First-principles data

Crystal & Case & Functional & Remark & Formation energy (against H2O(g), CH4(g) and H2(g)) [eV] & Change in adsorption energy from the clean surface (positive if weaker) [eV] \\
\hline
COOH adsorbed on the Ir(211) surface precovered with 12.8 × 10^14 F atoms/cm² & 1.09 nm² cell & r2SCAN+rVV10//rev-vdW-DF2 & the same calculation in rev-vdW-DF2 missed its lab check on clean surfaces & 1.35 & 0.70 \\